Calculated properties

1. hydroxylated rutile SnO2(110), with 4.7 terminal OH and 4.7 bridging OH per nm², reaction O-H* + SnCl2 → O-SnCl* + HCl (first ligand exchange), 1.29 nm² cell: transition-state theory on r²SCAN+rVV10 (remark: this method missed its lab check on barriers; a lower path may exist; other bonds change too; sensitive to the slab's thickness; the products lie above the transition state) log10 of the surface reaction rate constant in s⁻¹, starting from the adsorbed state, at 100 °C 1.8, log10 of the surface reaction rate constant in s⁻¹, starting from the adsorbed state, at 200 °C 4.2, log10 of the surface reaction rate constant in s⁻¹, starting from the adsorbed state, at 300 °C 5.7, log10 of the surface reaction rate constant in s⁻¹, starting from the adsorbed state, at 400 °C 6.8
2. Ni2AuSn4 [R-3m]: LAK (remark: not checked against measurements) Fermi surface area (both spin channels included) 21.6 Å⁻², ⟨v_F⟩ 9.53 ×10⁵ m/s, electronic density of states at the Fermi energy, N(E_F) 0.308 states/(eV atom)
3. amorphous In-Zn-O with In:Zn = 1:2, In atom (bonded to 4 O and 1 H; to 5 O without the defect; 1.96 Å from the defect) at an O vacancy holding one H (charge +1; as H on metal; the missing O was bonded to 2 In and 2 Zn; nearest metals Zn at 1.9 Å, In at 2.3 Å, Zn at 2.6 Å, In at 2.7 Å and Zn at 3.1 Å): HSE06 on r²SCAN geometries (remark: such values missed their lab check, which had only other elements; a learned potential made the glass; the sign means little, as η is near 1) indium-115 quadrupolar coupling C_Q 286 MHz
4. hydroxylated α-cristobalite SiO2(101) (4.9 OH/nm², single silanols), etch step (*O)SiF2(CH3) + HF(g) → *OH + SiF3(CH3)(g) (HF breaking the last Si-O back bond), 1.63 nm² supercell: r²SCAN+rVV10 (remark: not checked against measurements) E_ads of the reactant (negative if bound) -0.61 eV, relative energy of the separated products (separated reactants = 0) -0.08 eV, energy change on forming the adsorbed products from the separated reactants -0.44 eV, desorption energy of the gas-phase product 0.36 eV
5. alpha-Al2O3 [R-3c], La on Al's site next to a vacancy of O, net spin 1 μB at charge +1 and 0 μB at charge 0: HISS mass-weighted displacement ΔQ between charge states +1 and 0 2.00 amu^½ Å, largest shift in atomic position between the relaxed +1 and 0 charge states 0.18 Å
6. Si(110) surface with each topmost Si atom bonded to one H atom, etch step (*Si)(*SiH)2Si• + CH2F2(g) → (*Si)(*SiH)2SiF + CH2F(g) (the dangling bond taking F from CH2F2), 1.25 nm² supercell: rev-vdW-DF2//r²SCAN+rVV10 (remark: not checked against measurements) E_ads of the reactant (negative if bound) -0.14 eV, relative energy of the separated products (separated reactants = 0) -0.49 eV, energy change on forming the adsorbed products from the separated reactants -0.60 eV, desorption energy of the gas-phase product 0.11 eV
7. (Na, F) co-substituted perovskite BaTiO3 (1 Na on Ba sites and 1 F on O sites per 8 formula units), lowest-energy configuration found, zero stress, space group P1, pseudocubic axes with a ≤ b ≤ c: r²SCAN+rVV10 (remark: not checked against measurements; functionals give different space groups) unit-cell edge length a 3.942 Å, lattice parameter b 3.990 Å, cell length c 4.048 Å, V_cell/Z 63.67 Å³, mean metal–anion–metal bridging angle between octahedra 172.2 degrees, max. cell-angle deviation from 90° 0.2 degrees
8. gaseous Zr(OC6H5)(N(CH3)2)3: ωB97X-D3(BJ) dipole moment μ 1.96 D
9. amorphous InGaZnO4 (cooled at 3 K/ps), O atom (of a hydroxyl; neighbours Zn at 2.05 Å (which has 5 O), Zn at 2.08 Å (5 O), In at 2.34 Å (5 O); H at 0.973 Å; 0.97 Å from the defect) at interstitial H (charge +1; as a hydroxyl; nearest metals Zn at 2.5 Å, Zn at 2.6 Å, In at 2.7 Å, Zn at 2.9 Å and Zn at 3.0 Å): r²SCAN with half a core hole (remark: such values missed their lab check; a learned potential made the glass) E_onset(with defect) − E_onset(without defect) for the same atom's O K-edge absorption 1.97 eV, O K-edge XAS centroid shift vs. the same atom in the defect-free structure 1.12 eV
10. amorphous In-Zn-O with In:Zn = 5:1, O atom (bonded to 3 In; to 4 In without the defect; 3.26 Å from the defect) at an O vacancy with one H 3.7 Å away (charge -1; as H on metal; the missing O was bonded to 3 In; the metals nearest to the vacant site are In at 1.9 Å, In at 2.0 Å, In at 2.4 Å, In at 2.7 Å and Zn at 4.0 Å): r2SCAN meta-GGA (remark: such values missed their lab check; a learned potential made the glass; the structure isn't a minimum in HSE06; it may ionize in a larger cell; metals trap two of the electrons, and in HSE06 such forms are almost never as stable as charge +1; the sign means little, as η is near 1) ¹⁷O quadrupolar coupling constant C_Q -4.70 MHz, asymmetry η_Q of the quadrupole coupling tensor 0.91
11. AlN, Li–Zn defect pair (Li_Al–Zn_Al), charge 0, spin 3/2, about Cs symmetry, nucleus: Al with 4 N at 1.86 to 1.89 Å, 3.82 Å from the atom with the most spin, mean of 2 alike: HSE06 hybrid DFT (remark: the isotropic part lacks core polarization) aluminum-27 A-tensor principal value closest to zero -8.20 MHz, intermediate-magnitude principal value of the ²⁷Al hyperfine tensor -9.11 MHz, largest-magnitude principal value of the ²⁷Al hyperfine tensor -9.21 MHz
12. hafnon (HfSiO4), substitutional Mn on the Hf site, charge 0, spin 3/2, about C2v symmetry, nucleus: Si with 4 O at 1.60 to 1.64 Å, 2.66 Å from the atom with the most spin: DD-PBE0 on HSE06 geometries atomic spin population (Voronoi partitioning) 0.004 electrons
13. gaseous SnF2I, name: difluoroiodotin: binary-encounter-Bethe (BEB) theory on G0W0 levels//ωB97X-D3(BJ) (remark: not checked against measurements) total electron-impact ionization cross section at 10 eV 0.00128 Å², total electron-impact ionization cross section at 12 eV 0.527 Å², total electron-impact ionization cross section at 15 eV 1.85 Å², total electron-impact ionization cross section at 20 eV 4.34 Å², total electron-impact ionization cross section at 30 eV 7.65 Å², total electron-impact ionization cross section at 50 eV 10.1 Å²
14. TiN [Fm-3m], periodically ordered alloy containing 1 Fe_Ti per 8 Ti lattice sites, neutral Ti7FeN8 cell of symmetry Fm-3m: r2SCAN meta-GGA (remark: good to about 1 Å³) (V_alloy − V_host) per Fe atom 0.0 Å³
15. beta-Ga2O3 [C2/m], substitutional Re on the Ga site, charge +1, spin 3/2, on the Ga site with 6 O at a mean 2.00 Å, about Cs symmetry, nucleus: O with 2 Ga at 1.85 Å and 1 Re at 2.00 Å, 2.0 Å from the atom with the most spin: PBEsol on HSE06 geometries ¹⁷O hyperfine coupling (A_xx + A_yy + A_zz)/3 0.09 MHz, anisotropic ¹⁷O hyperfine coupling constant b (A∥ = a + 2b) -3.49 MHz, ¹⁷O quadrupole coupling constant 6.00 MHz, atomic spin population (Voronoi partitioning) 0.135 electrons
16. aminated monoclinic HfO2(001) with 3.8 bridging NH2 per 100 Å² and 3.8 bridging OH per 100 Å², one impact of a neutral 25 eV Ar atom, normal impact, aimed 0.1 Å from the top Hf atom, perpendicular distances of the path 1.90 Å to H 1.2 Å above the top and 1.82 Å to N 0.4 Å above the top, slab temperature 0 K, depth zero at the host's highest atom, positive into the slab, negative above: r²SCAN molecular dynamics (remark: one trajectory, not a mean) potential energy gain after 122.2 fs 7.53 eV
17. reconstructed β-Si3N4(0001) surface, free of adsorbates, one impact of a neutral 25 eV Ar atom, polar angle 0°, aim offset 0.1 Å from the middle of the largest open gap between the top atoms, incoming line 0.24 Å from N (1.7 Å below top) and 1.54 Å from Si (1.9 Å below top), 0 K substrate, depths below the host's highest atom, negative above it: r²SCAN molecular dynamics (remark: one trajectory, not a mean) kinetic energy of the substrate at t = 243.5 fs 3.80 eV
18. adsorbate-free RuAl(110), ordered monolayer of the phosphonic acid C6H7O3P (R-PO(OH)2 → RPO3* + H2, R = phenyl), 2-molecule cell, 3.19 molecules/nm²: BEEF-vdW on rev-vdW-DF2 geometries (remark: not checked against measurements; r2SCAN+rVV10's magnetism here may be an artefact) substrate work function before coating 4.91 eV
19. gaseous GeMe3F, name: fluorotrimethylgermane: G0W0@ωB97X-D3(BJ)//ωB97X-D3(BJ) binding energy of occupied level 1, counted from the highest, with levels of like energy grouped 11.0 eV, binding energy of occupied level 2, counted from the highest, with levels of like energy grouped 13.6 eV, binding energy of occupied level 3, counted from the highest, with levels of like energy grouped 13.8 eV, binding energy of occupied level 4, counted from the highest, with levels of like energy grouped 14.1 eV, binding energy of occupied level 5, counted from the highest, with levels of like energy grouped 14.4 eV, binding energy of occupied level 6, counted from the highest, with levels of like energy grouped 14.9 eV
20. amorphous InGaZnO4 with an amorphous SiO2 overlayer (model #2), Si atom (bonded to 3 O at 1.61 to 1.62 Å and 1 N at 1.69 Å; bonded to the added N; 5.2 Å into the amorphous SiO2 from the other interface) at an O vacancy with added NH (charge 0; 6.3 Å into the amorphous SiO2 from the interface) in a stack: HSE06 hybrid DFT (remark: one small model of the interface) q_Si (IAO, ground state) 1.78 e
21. amorphous In-Zn-O with In:Zn = 2:1, O atom (neighbours Zn at 2.18 Å (which has 4 O), In at 2.21 Å (6 O), In at 2.23 Å (5 O), In at 2.28 Å (6 O)), pristine structure from quench run 5, 1 eV line broadening, absolute energy scale set by the measured peak of ZnO: r²SCAN with half a core hole (remark: such values missed their lab check; a learned potential made the glass) oxygen K-edge photoabsorption onset (defined by σ reaching 0.25 Mb) 530.91 eV, spectral centroid E_c of the oxygen K-edge absorption in the range 528 to 548 eV 538.21 eV, oxygen K-edge absorption peak energy (1st of 2 peaks) 533.1 eV, energy of the 2nd of 2 peaks in the O K-edge XANES 538.0 eV
22. monoclinic ZrO2, substitutional Se on the O site, charge +1, spin 1/2, on the O site with 3 Zr at a mean 2.09 Å, about C1 symmetry, nucleus: Zr with 6 O at 2.05 to 2.28 Å and 1 Se at 2.54 Å, 2.54 Å from the atom with the most spin: HSE06 hybrid DFT (remark: this charge is never the stable one) e²qQ/h (⁹¹Zr) 32.1 MHz, asymmetry of the EFG tensor 0.84, atomic spin population (Voronoi partitioning) 0.029 electrons, s-orbital spin population in the atom's PAW sphere 0.004 electrons, net p-electron spin within the atom's projector augmented-wave sphere 0.002 electrons, integrated d spin density inside the atomic PAW sphere 0.014 electrons
23. amorphous Ga-Zn-O with Ga:Zn = 1:5, Zn atom (bonded to 3 O; 2.91 Å from the defect) at interstitial H (charge +1; as a hydroxyl; nearest metals Zn at 2.4 Å, Zn at 2.5 Å, Zn at 2.6 Å, Zn at 2.6 Å and Ga at 2.8 Å): r2SCAN meta-GGA (remark: not checked against measurements; a learned potential made the glass; without the cell's charged background, about 0.2 eV higher per unit of positive charge; with the core hole its sign may differ) Zn 1s binding energy shift without final-state effects, relative to the Zn average in the defect-free film 0.94 eV, Zn 1s binding energy shift without final-state effects, relative to the same atom in the absence of the defect 0.14 eV
24. dissociation of Ru(acac)3* into Ru(acac)2* and acac* on Ru(10-15) with 5.9 preadsorbed Al atoms per nm², 1.69 nm² cell, acac: acetylacetonate: r²SCAN+rVV10//rev-vdW-DF2 (remark: the same calculation in rev-vdW-DF2 missed its lab check on clean surfaces' barriers; a lower path, on which other bonds change too, may exist; the clean surface was searched harder than the layer; it binds differently on the clean surface) TS energy shift, covered minus clean surface, gas-referenced 4.19 eV
25. the reaction CoCl2* → CoCl* + Cl* on Co/Si-terminated CoSi(100) precovered with 20.5 Co per nm², 1.17 nm² cell: harmonic transition-state theory on r²SCAN+rVV10//rev-vdW-DF2 (remark: the same calculation in rev-vdW-DF2 missed its lab check on clean surfaces' barriers; the energy of spin polarization is rev-vdW-DF2's; it may split as it lands; the slab's lower magnetic state isn't used; may be off by tenths of an eV, from the treatment of spin) log10(k_f/s⁻¹) at 200 °C 12.1, log10(k_f/s⁻¹) at 300 °C 12.2, log10(k_f/s⁻¹) at 400 °C 12.3
26. amorphous In-Ga-O with In:Ga = 1:1, In atom (bonded to 6 O; 3.38 Å from the defect) at an O vacancy holding one H (charge -1; as H on metal; the missing O was bonded to 2 In and 2 Ga; nearest metals Ga at 1.9 Å, In at 2.1 Å, In at 2.2 Å, Ga at 2.3 Å and Ga at 3.6 Å): r2SCAN meta-GGA (remark: such values missed their lab check, which had only other elements; a learned potential made the glass; metals trap two of the electrons, and in HSE06 such forms are almost never as stable as charge +1; the sign means little, as η is near 1) indium-115 quadrupolar coupling C_Q 192 MHz, asymmetry η_Q of the quadrupole coupling tensor 0.98
27. GeTe [R3m], polar rhombohedral structure, in compression along [2-1-10], other stresses relaxed: DFT (PBEsol) compressive Cauchy stress at a compressive strain of 12% 8.76 GPa
28. InP, P–P defect pair (P_In–P_In), charge 0, C1 symmetry, local vibrational mode: the highest of 15 found about its light atoms: PBEsol at r²SCAN's lattice (remark: further local modes may be missing) harmonic frequency calculated in the 64-atom host supercell with one k-point 416 1/cm
29. (10-14)-oriented FeCl2 surface, reaction Fe* + TMEDA(g) → Fe(TMEDA)* (TMEDA = tetramethylethylenediamine) at a top Fe atom (originally bonded to 5 Cl), surface unit cell of 1.50 nm²: RPBE//r²SCAN+rVV10 (remark: not checked against measurements; its electronic state is in doubt) ligand uptake energy (negative = exothermic) 0.10 eV
30. amorphous phase of In-Ga-Zn-O with 1:3:6 cation stoichiometry, O atom (bonded to 1 In, 1 Ga and 2 Zn; 2.89 Å from the defect) at an O vacancy with one H 2.3 Å away (charge -1; as H on metal; the missing O was bonded to 1 Ga and 3 Zn; the metals nearest to the vacant site are Ga at 1.5 Å, Zn at 1.7 Å, Zn at 1.7 Å, Zn at 2.6 Å and In at 3.4 Å): HSE06 on r²SCAN geometries (remark: such values missed their lab check; a learned potential made the glass; metals trap two of the electrons, and in HSE06 such forms are almost never as stable as charge +1) ¹⁷O quadrupolar coupling constant C_Q 2.57 MHz
31. otherwise unpassivated GaN(11-20) surface, reaction H2O(g) + C2H5* → OH* + C2H6(g) (exchange with a surface group; the molecule's H atom bonds to the surface group's C atom, and the rest of the molecule stays on the surface) at a surface Ga atom, H on an adjacent N, 1.14 nm² surface cell: HSE06-D3(BJ)//r²SCAN+rVV10 (remark: not checked against measurements) activation barrier relative to the adsorbed state 1.39 eV, apparent barrier referenced to separated reactants -0.10 eV, reverse barrier from the adsorbed products 0.51 eV
32. hydroxylated wurtzite ZnO(0001), with 5.6 bridging OH per nm², reaction O-ZnMe* + H2O → O-Zn(OH)* + CH4 (co-reactant's ligand exchange; following O-H* + ZnMe2 → O-ZnMe* + CH4; the grafted Zn is bonded to one O and one OH of the surface), 1.08 nm² cell: r²SCAN+rVV10 (remark: not checked against measurements; the polar slab has an unscreened field) reactant adsorption energy (negative if bound) -1.22 eV, reaction energy after desorption of the gaseous product, relative to the separated reactants -0.93 eV, pre-desorption reaction energy, from separated reactants to adsorbed products -1.11 eV, product desorption energy 0.18 eV